Calculated properties

Ti3CoPd2Ge3 (space group Amm2), +1% isotropic strain within the (001) plane; r2SCAN meta-GGA; mean atomic volume 15.0 Å³/atom
Cu2CdSiSe3Te (space group Cm); HSE06 hybrid DFT; mean atomic volume 24.1 Å³/atom